HSE06 predicts that the neutral Zn vacancy (V_Zn) (site 1 of 2) in intermetallic PdZn3 (I4/mmm, no. 139) (36-atom cell) has a density of states N(E) averaged over approximately EF ± 0.4 eV of 0.220 states/eV per atom.

PBEsol gives a Si substitutional on P (Si_P) in HgSbP (P3m1, no. 156) (1 in 24) a density of states N(E) averaged over approximately EF ± 0.4 eV of 0.338 states/eV per atom.

BLYP gives a Nb substitutional on Ta (Nb_Ta) (site 2 of 3) in lithium tantalum nitride Li2Ta3N5 (C2/m, no. 12) (16.7% Nb) a density of states N(E) averaged over approximately EF ± 0.4 eV of 0.161 states/eV per atom.

HSE06 gives a neutral B-on-Rh antisite defect (B_Rh) (14-fold site) in magnesium rhodium cobalt boride Mg2Rh5CoB2 (P4/mbm, no. 127) (40-atom cell) a density of states N(E) averaged over approximately EF ± 0.4 eV of 0.242 states/eV per atom, a spin polarization around the Fermi energy of 0.73 %, a net μ_spin per cell of 11.12 Bohr magnetons and a largest atomic spin magnetic moment of 2.525 Bohr magnetons.

PBEsol predicts that N substituting for O in NiRh2O4 (I41/amd) (1 in 16) has a density of states N(E) averaged over approximately EF ± 0.4 eV of 0.658 states/eV per atom, a spin polarization around the Fermi energy of -45.07 %, a net μ_spin per cell of 8.535 Bohr magnetons and a largest atomic spin magnetic moment of 1.313 Bohr magnetons.

r²SCAN+SOC predicts that a Sn substitutional on In (Sn_In) in intermetallic Mg5ZnIn2 (C2/m, no. 12) (1 in 8) has a density of states N(E) averaged over approximately EF ± 0.4 eV of 0.356 states/eV per atom.

SG4 predicts that intermetallic Zr6GaAl (P-6m2, no. 187) has a density of states N(E) averaged over approximately EF ± 0.4 eV of 0.918 states/eV per atom.

r²SCAN-L gives Y substituting for Ta in Ta4N5 (I4/m) (1 in 16) a density of states N(E) averaged over approximately EF ± 0.4 eV of 0.183 states/eV per atom.

r²SCAN+D3(BJ)-ATM predicts that intermetallic Pd5In6 (C2/m, no. 12) has a density of states N(E) averaged over approximately EF ± 0.4 eV of 0.322 states/eV per atom.

r²SCAN+SOC gives Sr2Pd2Au2As2BiSb (Imma, no. 74) a density of states N(E) averaged over approximately EF ± 0.4 eV of 0.405 states/eV per atom.

r2SCAN predicts that a Ta substitutional on Sc (Ta_Sc) (site 3 of 3) in intermetallic Sc5ZrRu6 (C2/m, no. 12) (1 in 10) has a density of states N(E) averaged over approximately EF ± 0.4 eV of 0.645 states/eV per atom.

optB86b-vdW gives TiV3Ru8Ni4 (I4/mmm) a density of states N(E) averaged over approximately EF ± 0.4 eV of 0.877 states/eV per atom.

LDA gives the magnesium silver bismuth selenide MgAg11Bi4Se16 (I-4m2, no. 119) a density of states N(E) averaged over approximately EF ± 0.4 eV of 0.557 states/eV per atom.

r2SCAN gives a Ga substitutional on Rh (Ga_Rh) in strontium rhodium nitride Sr3RhN3 (P63/m, no. 176) (1 in 4) a density of states N(E) averaged over approximately EF ± 0.4 eV of 0.529 states/eV per atom.

vdW-DF3-opt2 predicts that Ir2W2PO9 (Cm, no. 8) (far pair) has a density of states N(E) averaged over approximately EF ± 0.4 eV of 0.342 states/eV per atom.

GFN1-xTB (tight binding) gives a Bi substitutional on Se (Bi_Se) in NbW3S7Se (P3m1, no. 156) (1 in 4) a density of states N(E) averaged over approximately EF ± 0.4 eV of 0.292 states/eV per atom.

PBEsol gives a neutral Pt-on-Ir antisite in IrPt7 (Fm-3m) (32-atom cell) a density of states N(E) averaged over approximately EF ± 0.4 eV of 1.465 states/eV per atom.

BEEF-vdW predicts that a neutral W-on-Pt antisite defect (W_Pt) (site 2 of 5) in intermetallic WPt14Pd (P4/mmm, no. 123) (32-atom cell) has a density of states N(E) averaged over approximately EF ± 0.4 eV of 1.194 states/eV per atom.

r²SCAN+rVV10 predicts that the neutral Ni vacancy (V_Ni) (next to 4 Al and 8 Pt) in intermetallic Pt4Ni3Al2 (C2/m, no. 12) (36-atom cell) has a density of states N(E) averaged over approximately EF ± 0.4 eV of 0.678 states/eV per atom, a spin polarization around the Fermi energy of -36.78 %, a net μ_spin per cell of 6.695 Bohr magnetons and a largest atomic spin magnetic moment of 0.783 Bohr magnetons.

r²SCAN+rVV10 gives a Mo substitutional on vanadium (Mo_V) in intermetallic Ta5VSn2 (P-4m2, no. 115) (1 in 4) a density of states N(E) averaged over approximately EF ± 0.4 eV of 0.956 states/eV per atom.

r2SCAN predicts that a Pb substitutional on As (Pb_As) in La4SnAsS2 (P2/m, no. 10) (1 in 4) has a density of states N(E) averaged over approximately EF ± 0.4 eV of 0.335 states/eV per atom.

rVV10 predicts that Bi substituting for Se (site 4 of 7) in Ta2Mo2SSe7 (Pm) (1 in 14) has a density of states N(E) averaged over approximately EF ± 0.4 eV of 0.545 states/eV per atom.

BEEF-vdW gives intermetallic MgLaZn2In (I-4m2, no. 119) a density of states N(E) averaged over approximately EF ± 0.4 eV of 0.600 states/eV per atom.

optB86b-vdW gives a neutral native Zr interstitial (Zr_i) in scandium zirconium gallium nitride Sc2ZrGaN (P4/mmm, no. 123) (30-atom cell) a density of states N(E) averaged over approximately EF ± 0.4 eV of 0.559 states/eV per atom.